Relaxed structures from a DFT study of Na on Zn's site at the threading edge (a-type) dislocation in ZnO (P63mc)

They can include metastable forms and reference structures, such as a clean host or a free molecule. Learned potentials proposed many of the starting structures, and made any amorphous part.

The defect in the dipole's cell (NaO340Zn339, charge -1), relaxed in r2SCAN:
680
Lattice="27.3351 0 0 1.646 28.0585 -0.0001 0 0 10.4225" pbc="T T T"
Zn 21.327 8.438 0.003
Zn 18.147 8.491 0.002
Zn 24.513 8.484 0
Zn 9.118 9.185 0.002
Zn 19.771 11.298 0.008
Zn 22.881 11.29 0.008
Zn 25.96 11.432 -0.001
Zn 16.7 11.45 0.001
Zn 21.321 14.107 0.01
Zn 24.383 14.221 0
Zn 18.268 14.251 0.001
Zn 19.815 17.007 0.007
Zn 22.832 16.97 0.003
Zn 21.338 19.687 0.173
O 9.136 9.233 1.944
O 6.195 9.256 1.939
O 4.574 11.988 1.947
O 10.753 11.975 1.95
O 22.811 17.014 1.95
O 25.762 17.327 1.95
O 4.514 17.706 1.946
O 10.799 17.708 1.948
O 7.658 17.759 1.95
O 24.069 20.155 1.945
O 27.062 20.345 1.947
O 2.852 20.473 1.945
O 6.044 20.521 1.922
O 9.257 20.526 1.923
O 12.443 20.486 1.948
O 4.257 23.236 1.928
O 7.644 23.275 1.94
O 11.022 23.264 1.93
O 5.923 25.966 1.945
O 9.363 25.996 1.947
O 19.632 0.181 1.988
O 23.008 0.201 1.985
O 16.257 0.263 1.986
O 26.436 0.33 1.979
O 2.556 0.512 1.972
O 12.834 0.451 1.982
O 9.405 0.639 1.979
O 5.999 0.651 1.977
O 17.958 2.93 1.985
O 21.321 2.897 1.985
O 24.7 2.945 1.982
O 14.575 3.044 1.984
O 0.789 3.078 1.979
O 4.249 3.279 1.983
O 11.145 3.25 1.987
O 7.697 3.454 1.999
O 19.664 5.645 1.982
O 22.992 5.645 1.981
O 16.333 5.719 1.981
O 26.341 5.721 1.978
O 2.403 5.882 1.976
O 12.967 5.87 1.98
O 5.866 6.185 1.991
O 9.523 6.153 1.991
O 21.327 8.444 1.976
O 18.148 8.499 1.975
O 24.511 8.492 1.974
O 15.017 8.645 1.971
O 27.654 8.638 1.968
O 3.36 8.867 1.956
O 11.976 8.855 1.961
O 19.776 11.31 1.972
O 22.876 11.302 1.971
O 25.949 11.444 1.966
O 16.711 11.464 1.968
O 1.625 11.685 1.958
O 13.7 11.688 1.961
O 7.67 12.117 1.952
O 21.322 14.13 1.964
O 24.365 14.239 1.959
O 18.288 14.272 1.962
O 15.295 14.528 1.959
O 27.357 14.51 1.956
O 3.013 14.763 1.952
O 12.304 14.761 1.954
O 6.096 14.915 1.953
O 9.231 14.914 1.954
O 19.84 17.06 1.956
O 16.882 17.36 1.955
O 1.433 17.563 1.951
O 13.873 17.573 1.955
O 21.35 20 2.009
O 18.578 20.192 1.951
O 15.563 20.368 1.952
O 21.271 22.739 2
O 17.786 22.932 1.981
O 24.764 22.878 1.98
O 14.367 23.137 1.963
O 28.217 23.086 1.96
O 19.593 25.535 1.99
O 22.962 25.508 1.989
O 26.392 25.64 1.979
O 16.166 25.72 1.98
O 2.509 25.827 1.968
O 12.744 25.912 1.972
Zn 23.044 21.809 2.542
Zn 16.239 2.144 2.602
Zn 19.632 2.058 2.604
Zn 23.023 2.079 2.602
Zn 26.446 2.206 2.599
Zn 12.811 2.333 2.6
Zn 2.566 2.386 2.597
Zn 6.008 2.534 2.598
Zn 9.376 2.523 2.599
Zn 17.981 4.8 2.606
Zn 21.328 4.767 2.607
Zn 24.684 4.815 2.604
Zn 0.74 4.946 2.6
Zn 14.616 4.916 2.603
Zn 4.189 5.146 2.603
Zn 11.192 5.12 2.604
Zn 7.69 5.353 2.607
Zn 19.722 7.507 2.613
Zn 22.934 7.508 2.612
Zn 16.536 7.574 2.611
Zn 26.13 7.576 2.608
Zn 1.925 7.7 2.603
Zn 13.418 7.694 2.605
Zn 4.937 7.89 2.599
Zn 10.4 7.873 2.602
Zn 21.324 10.299 2.615
Zn 24.461 10.346 2.612
Zn 18.192 10.353 2.613
Zn 15.122 10.5 2.606
Zn 27.543 10.491 2.604
Zn 3.218 10.717 2.592
Zn 12.113 10.708 2.595
Zn 6.157 11.084 2.606
Zn 9.171 11.065 2.608
Zn 22.882 13.147 2.61
Zn 19.758 13.155 2.612
Zn 16.698 13.316 2.603
Zn 25.959 13.295 2.6
Zn 1.617 13.543 2.591
Zn 13.706 13.548 2.594
Zn 4.606 13.833 2.599
Zn 10.715 13.821 2.6
Zn 7.663 13.958 2.605
Zn 21.312 15.959 2.61
Zn 18.249 16.116 2.599
Zn 24.402 16.079 2.596
Zn 15.29 16.388 2.594
Zn 27.36 16.37 2.591
Zn 3.029 16.62 2.591
Zn 12.282 16.619 2.593
Zn 6.103 16.774 2.593
Zn 9.212 16.772 2.594
Zn 22.788 18.832 2.602
Zn 19.875 18.886 2.61
Zn 16.998 19.219 2.591
Zn 25.643 19.183 2.588
Zn 1.336 19.427 2.585
Zn 13.958 19.436 2.588
Zn 4.474 19.577 2.585
Zn 7.652 19.634 2.584
Zn 10.826 19.579 2.588
Zn 19.484 21.893 2.551
Zn 16.023 22.195 2.567
Zn 26.542 22.16 2.559
Zn 2.622 22.333 2.57
Zn 12.646 22.348 2.576
Zn 5.961 22.405 2.551
Zn 9.327 22.41 2.552
Zn 21.273 24.622 2.593
Zn 24.711 24.745 2.588
Zn 17.832 24.803 2.589
Zn 14.401 25.008 2.585
Zn 28.17 24.954 2.582
Zn 4.265 25.091 2.582
Zn 11.015 25.118 2.585
Zn 7.649 25.152 2.567
Zn 19.571 27.422 2.599
Zn 22.971 27.392 2.599
Zn 26.402 27.52 2.595
Zn 16.143 27.603 2.595
Zn 2.524 27.701 2.588
Zn 5.958 27.827 2.594
Zn 12.716 27.79 2.59
Zn 9.34 27.855 2.597
Zn 7.657 8.381 2.781
O 22.789 18.793 4.543
O 5.774 22.311 4.473
O 9.516 22.316 4.473
O 7.648 25.374 4.489
O 19.632 2.076 4.593
O 23.019 2.102 4.59
O 16.243 2.164 4.592
O 26.437 2.238 4.586
O 2.553 2.432 4.585
O 12.818 2.358 4.591
O 9.39 2.549 4.593
O 6.004 2.557 4.59
O 17.984 4.815 4.588
O 21.326 4.784 4.588
O 24.678 4.837 4.585
O 14.622 4.933 4.587
O 0.731 4.974 4.582
O 11.195 5.143 4.592
O 4.191 5.171 4.59
O 7.695 5.322 4.609
O 19.723 7.514 4.58
O 22.93 7.516 4.58
O 16.541 7.577 4.576
O 26.122 7.583 4.573
O 1.917 7.704 4.564
O 13.425 7.695 4.569
O 4.921 7.89 4.554
O 10.412 7.871 4.559
O 7.653 8.06 4.614
O 18.189 10.348 4.577
O 21.323 10.298 4.579
O 24.462 10.343 4.575
O 15.118 10.488 4.571
O 27.546 10.482 4.568
O 3.223 10.714 4.559
O 12.107 10.701 4.563
O 6.177 11.029 4.554
O 9.15 11.005 4.557
O 19.753 13.146 4.572
O 22.884 13.137 4.571
O 16.687 13.299 4.567
O 25.968 13.28 4.564
O 1.623 13.527 4.56
O 13.698 13.53 4.564
O 4.621 13.802 4.558
O 10.699 13.788 4.56
O 7.663 13.92 4.559
O 21.311 15.941 4.563
O 18.238 16.091 4.559
O 24.409 16.058 4.554
O 15.291 16.372 4.563
O 27.357 16.355 4.559
O 3.024 16.585 4.557
O 12.286 16.583 4.56
O 6.108 16.742 4.556
O 9.206 16.74 4.557
O 19.856 18.838 4.552
O 17.012 19.208 4.562
O 25.622 19.176 4.556
O 1.317 19.405 4.558
O 13.975 19.414 4.561
O 4.437 19.515 4.552
O 10.86 19.517 4.554
O 7.651 19.613 4.558
O 19.453 21.914 4.593
O 23.09 21.855 4.594
O 16.031 22.193 4.575
O 26.539 22.162 4.571
O 2.564 22.328 4.56
O 12.706 22.34 4.563
O 21.272 24.607 4.606
O 17.835 24.823 4.59
O 24.709 24.772 4.59
O 14.415 25.033 4.578
O 28.157 24.985 4.575
O 4.248 25.129 4.571
O 11.032 25.15 4.574
O 19.574 27.434 4.596
O 22.967 27.406 4.596
O 16.151 27.629 4.589
O 26.394 27.551 4.587
O 2.508 27.739 4.578
O 12.732 27.817 4.582
O 5.929 27.907 4.576
O 9.365 27.929 4.578
Na 7.644 23.274 5.139
Zn 19.631 0.193 5.21
Zn 23.007 0.216 5.206
Zn 16.256 0.276 5.205
Zn 26.438 0.351 5.2
Zn 2.549 0.54 5.197
Zn 12.831 0.467 5.201
Zn 5.998 0.648 5.18
Zn 9.413 0.652 5.199
Zn 17.957 2.941 5.208
Zn 21.322 2.909 5.209
Zn 24.701 2.96 5.204
Zn 0.79 3.099 5.198
Zn 14.572 3.058 5.203
Zn 4.255 3.293 5.191
Zn 11.142 3.268 5.198
Zn 7.695 3.429 5.196
Zn 19.662 5.648 5.207
Zn 22.993 5.65 5.206
Zn 16.326 5.72 5.2
Zn 26.347 5.726 5.195
Zn 2.424 5.885 5.176
Zn 12.95 5.872 5.182
Zn 5.914 6.221 5.153
Zn 9.479 6.179 5.158
Zn 21.327 8.439 5.214
Zn 18.147 8.491 5.213
Zn 24.512 8.485 5.211
Zn 15.018 8.632 5.208
Zn 27.653 8.625 5.204
Zn 11.984 8.847 5.201
Zn 3.35 8.861 5.198
Zn 6.205 9.212 5.209
Zn 9.118 9.184 5.214
Zn 19.771 11.299 5.22
Zn 22.881 11.291 5.219
Zn 25.959 11.432 5.21
Zn 16.7 11.45 5.212
Zn 1.631 11.675 5.201
Zn 13.693 11.677 5.203
Zn 4.588 11.967 5.199
Zn 10.737 11.951 5.202
Zn 7.67 12.098 5.21
Zn 21.321 14.108 5.221
Zn 24.382 14.221 5.211
Zn 18.269 14.251 5.213
Zn 15.278 14.52 5.2
Zn 27.372 14.504 5.197
Zn 3.027 14.746 5.2
Zn 12.288 14.743 5.202
Zn 6.104 14.908 5.204
Zn 9.223 14.906 5.205
Zn 19.816 17.008 5.218
Zn 22.831 16.97 5.214
Zn 25.773 17.331 5.194
Zn 16.869 17.36 5.198
Zn 1.446 17.559 5.196
Zn 13.859 17.567 5.199
Zn 4.518 17.687 5.202
Zn 10.793 17.689 5.204
Zn 7.657 17.768 5.193
Zn 18.581 20.193 5.205
Zn 24.054 20.156 5.202
Zn 15.56 20.372 5.199
Zn 27.061 20.351 5.195
Zn 2.856 20.483 5.178
Zn 6.019 20.548 5.172
Zn 12.436 20.494 5.181
Zn 9.28 20.553 5.174
Zn 21.277 22.7 5.209
Zn 17.784 22.947 5.204
Zn 24.77 22.897 5.204
Zn 28.204 23.108 5.193
Zn 4.253 23.235 5.176
Zn 14.381 23.155 5.196
Zn 11.025 23.259 5.178
Zn 19.596 25.537 5.206
Zn 22.959 25.51 5.207
Zn 16.163 25.739 5.201
Zn 26.396 25.663 5.2
Zn 2.516 25.848 5.189
Zn 12.737 25.926 5.191
Zn 5.955 25.991 5.17
Zn 9.33 26.016 5.172
Zn 21.338 19.691 5.384
O 2.846 20.471 7.148
O 6.035 20.536 7.148
O 19.632 0.181 7.2
O 23.007 0.202 7.196
O 16.257 0.264 7.198
O 26.435 0.33 7.191
O 2.551 0.516 7.189
O 12.835 0.451 7.194
O 9.409 0.642 7.196
O 5.999 0.659 7.182
O 17.958 2.93 7.197
O 21.321 2.897 7.196
O 24.7 2.945 7.194
O 14.575 3.045 7.196
O 0.787 3.08 7.192
O 4.247 3.281 7.194
O 11.147 3.252 7.199
O 7.698 3.456 7.21
O 19.663 5.645 7.194
O 22.991 5.646 7.193
O 16.333 5.719 7.193
O 26.34 5.722 7.19
O 2.402 5.883 7.187
O 12.968 5.87 7.192
O 5.866 6.185 7.202
O 9.524 6.154 7.202
O 21.327 8.444 7.188
O 18.148 8.499 7.187
O 24.511 8.492 7.185
O 15.017 8.645 7.182
O 27.654 8.638 7.179
O 3.36 8.867 7.168
O 11.976 8.855 7.172
O 9.135 9.232 7.155
O 6.195 9.256 7.15
O 19.776 11.31 7.183
O 22.876 11.302 7.182
O 25.949 11.444 7.177
O 16.711 11.463 7.18
O 1.625 11.685 7.17
O 13.7 11.688 7.173
O 4.574 11.988 7.158
O 10.753 11.974 7.161
O 7.671 12.116 7.164
O 21.322 14.13 7.175
O 24.365 14.239 7.17
O 18.288 14.272 7.174
O 15.295 14.527 7.17
O 27.357 14.51 7.167
O 3.013 14.761 7.164
O 12.304 14.759 7.167
O 6.097 14.915 7.165
O 9.231 14.913 7.166
O 22.811 17.014 7.161
O 19.84 17.06 7.167
O 25.762 17.327 7.161
O 16.883 17.36 7.167
O 1.433 17.562 7.162
O 13.874 17.571 7.166
O 4.514 17.7 7.165
O 10.799 17.702 7.167
O 7.658 17.758 7.157
O 21.35 20.001 7.221
O 18.579 20.193 7.163
O 24.069 20.156 7.156
O 27.06 20.346 7.158
O 15.565 20.369 7.164
O 9.267 20.541 7.15
O 12.45 20.483 7.152
O 21.271 22.739 7.212
O 17.787 22.932 7.193
O 24.763 22.878 7.192
O 14.372 23.14 7.18
O 28.212 23.088 7.177
O 4.269 23.223 7.167
O 11.011 23.25 7.169
O 19.593 25.536 7.202
O 22.961 25.509 7.201
O 26.392 25.642 7.191
O 16.166 25.722 7.192
O 2.508 25.827 7.177
O 12.744 25.913 7.181
O 5.939 25.972 7.168
O 9.346 26.001 7.171
O 7.645 23.276 7.355
Zn 16.239 2.144 7.814
Zn 19.632 2.058 7.816
Zn 23.023 2.079 7.814
Zn 26.445 2.206 7.81
Zn 12.812 2.333 7.811
Zn 2.564 2.391 7.808
Zn 6.008 2.539 7.805
Zn 9.377 2.528 7.811
Zn 17.981 4.8 7.818
Zn 21.328 4.767 7.819
Zn 24.684 4.816 7.816
Zn 0.739 4.948 7.812
Zn 14.616 4.916 7.814
Zn 4.188 5.148 7.814
Zn 11.193 5.122 7.816
Zn 7.691 5.354 7.818
Zn 19.722 7.507 7.824
Zn 22.934 7.508 7.824
Zn 16.536 7.574 7.822
Zn 26.129 7.576 7.82
Zn 1.925 7.701 7.814
Zn 13.418 7.695 7.817
Zn 4.937 7.89 7.81
Zn 10.4 7.873 7.813
Zn 21.324 10.299 7.826
Zn 24.461 10.346 7.823
Zn 18.192 10.353 7.825
Zn 15.122 10.5 7.818
Zn 27.543 10.491 7.816
Zn 3.218 10.717 7.804
Zn 12.113 10.708 7.806
Zn 6.156 11.084 7.818
Zn 9.171 11.065 7.821
Zn 22.881 13.147 7.822
Zn 19.758 13.155 7.823
Zn 16.698 13.316 7.814
Zn 25.959 13.295 7.812
Zn 1.616 13.542 7.804
Zn 13.707 13.547 7.806
Zn 4.606 13.832 7.81
Zn 10.715 13.82 7.811
Zn 7.663 13.956 7.817
Zn 21.312 15.959 7.821
Zn 18.25 16.116 7.81
Zn 24.401 16.079 7.807
Zn 15.291 16.387 7.804
Zn 27.359 16.369 7.801
Zn 3.026 16.617 7.805
Zn 12.286 16.615 7.807
Zn 6.106 16.773 7.806
Zn 9.208 16.771 7.807
Zn 22.788 18.832 7.813
Zn 19.875 18.886 7.82
Zn 16.999 19.219 7.802
Zn 25.642 19.182 7.798
Zn 1.333 19.425 7.793
Zn 13.961 19.434 7.796
Zn 4.465 19.573 7.781
Zn 7.651 19.636 7.77
Zn 10.835 19.574 7.784
Zn 23.043 21.809 7.754
Zn 19.485 21.893 7.764
Zn 16.026 22.194 7.78
Zn 26.539 22.159 7.773
Zn 2.615 22.329 7.771
Zn 12.654 22.343 7.776
Zn 5.979 22.415 7.78
Zn 9.311 22.419 7.783
Zn 21.273 24.623 7.805
Zn 24.71 24.746 7.799
Zn 17.832 24.804 7.801
Zn 14.401 25.011 7.797
Zn 28.17 24.957 7.794
Zn 4.27 25.096 7.771
Zn 7.648 25.146 7.79
Zn 11.011 25.122 7.775
Zn 19.571 27.422 7.811
Zn 22.97 27.393 7.811
Zn 26.401 27.52 7.807
Zn 16.144 27.604 7.807
Zn 2.521 27.699 7.802
Zn 5.958 27.84 7.789
Zn 12.718 27.789 7.804
Zn 9.34 27.868 7.792
Zn 7.657 8.381 7.993
O 7.651 19.608 9.745
O 19.632 2.075 9.804
O 23.02 2.1 9.802
O 16.242 2.162 9.803
O 26.441 2.235 9.797
O 2.561 2.42 9.797
O 12.815 2.355 9.802
O 9.383 2.537 9.805
O 6.004 2.553 9.801
O 17.984 4.814 9.799
O 21.327 4.783 9.799
O 24.68 4.835 9.797
O 14.621 4.932 9.798
O 0.734 4.969 9.795
O 11.193 5.139 9.804
O 4.191 5.17 9.801
O 7.695 5.321 9.82
O 19.722 7.513 9.792
O 22.931 7.515 9.791
O 16.541 7.577 9.788
O 26.124 7.582 9.785
O 1.918 7.703 9.776
O 13.424 7.694 9.78
O 4.921 7.891 9.766
O 10.412 7.871 9.771
O 7.652 8.061 9.826
O 18.189 10.348 9.788
O 21.323 10.297 9.79
O 24.463 10.342 9.787
O 15.116 10.489 9.783
O 27.548 10.483 9.78
O 3.223 10.715 9.771
O 12.107 10.703 9.775
O 6.177 11.031 9.766
O 9.15 11.007 9.769
O 19.753 13.145 9.784
O 22.884 13.137 9.783
O 16.685 13.3 9.779
O 25.969 13.281 9.776
O 1.627 13.531 9.773
O 13.695 13.534 9.776
O 4.621 13.806 9.769
O 10.699 13.792 9.772
O 7.663 13.926 9.771
O 21.311 15.941 9.775
O 18.237 16.091 9.771
O 24.41 16.058 9.766
O 15.289 16.373 9.774
O 27.359 16.357 9.77
O 3.031 16.599 9.771
O 12.279 16.596 9.774
O 9.207 16.748 9.77
O 6.106 16.75 9.769
O 19.855 18.837 9.763
O 22.79 18.793 9.754
O 17.01 19.209 9.773
O 25.623 19.177 9.767
O 1.323 19.409 9.768
O 13.969 19.418 9.771
O 4.457 19.555 9.756
O 10.842 19.556 9.758
O 19.449 21.915 9.805
O 23.094 21.856 9.806
O 16.017 22.195 9.788
O 26.553 22.164 9.784
O 2.608 22.33 9.766
O 12.662 22.342 9.768
O 5.956 22.408 9.787
O 9.334 22.411 9.789
O 21.272 24.606 9.818
O 17.832 24.822 9.802
O 24.712 24.771 9.801
O 14.407 25.028 9.79
O 28.165 24.981 9.788
O 4.252 25.125 9.762
O 11.028 25.146 9.764
O 7.648 25.192 9.796
O 19.573 27.433 9.808
O 22.968 27.405 9.807
O 26.398 27.548 9.799
O 16.147 27.626 9.801
O 2.516 27.733 9.792
O 12.724 27.812 9.796
O 5.952 27.872 9.78
O 9.343 27.896 9.782
Zn 19.631 0.192 10.421
Zn 23.01 0.214 10.417
Zn 16.253 0.274 10.417
Zn 26.444 0.348 10.411
Zn 2.566 0.528 10.405
Zn 12.825 0.464 10.412
Zn 9.397 0.639 10.407
Zn 5.997 0.654 10.404
Zn 17.956 2.94 10.42
Zn 21.322 2.908 10.42
Zn 24.704 2.958 10.415
Zn 0.796 3.093 10.409
Zn 14.569 3.056 10.414
Zn 4.256 3.295 10.405
Zn 11.136 3.263 10.409
Zn 7.694 3.43 10.409
Zn 19.662 5.647 10.418
Zn 22.994 5.649 10.417
Zn 16.325 5.72 10.411
Zn 26.35 5.723 10.407
Zn 2.424 5.885 10.388
Zn 12.948 5.87 10.394
Zn 5.915 6.222 10.365
Zn 9.479 6.179 10.371
Zn 15.017 8.632 10.419
Zn 27.654 8.626 10.416
Zn 11.984 8.848 10.413
Zn 3.349 8.862 10.41
Zn 6.205 9.214 10.42
Zn 1.631 11.678 10.412
Zn 13.692 11.68 10.414
Zn 4.588 11.97 10.411
Zn 10.736 11.954 10.413
Zn 7.67 12.102 10.421
Zn 15.277 14.521 10.412
Zn 27.373 14.506 10.409
Zn 3.03 14.755 10.41
Zn 12.285 14.751 10.413
Zn 6.102 14.914 10.415
Zn 9.224 14.912 10.416
Zn 25.773 17.331 10.406
Zn 16.869 17.36 10.41
Zn 1.445 17.561 10.409
Zn 13.859 17.569 10.412
Zn 4.522 17.713 10.407
Zn 10.789 17.714 10.409
Zn 7.657 17.771 10.409
Zn 18.581 20.192 10.416
Zn 24.054 20.156 10.413
Zn 15.558 20.37 10.411
Zn 27.062 20.35 10.408
Zn 2.855 20.483 10.403
Zn 6.044 20.547 10.385
Zn 12.437 20.493 10.405
Zn 9.255 20.55 10.386
Zn 21.277 22.7 10.421
Zn 17.776 22.946 10.415
Zn 24.777 22.896 10.415
Zn 28.227 23.104 10.402
Zn 4.276 23.246 10.381
Zn 14.357 23.151 10.404
Zn 7.644 23.295 10.36
Zn 11.003 23.27 10.383
Zn 19.594 25.535 10.418
Zn 22.961 25.508 10.418
Zn 16.157 25.735 10.412
Zn 26.401 25.659 10.412
Zn 2.523 25.844 10.404
Zn 12.729 25.921 10.405
Zn 5.939 25.978 10.39
Zn 9.345 26.004 10.391
